We ran r2SCAN+rVV10 on a Cu self-adatom on Cu(100) with 25 at.% Si in the outermost layer (remark: the added element's arrangement is assumed) and found that its energy change on exchange with a surface atom is -0.056 eV.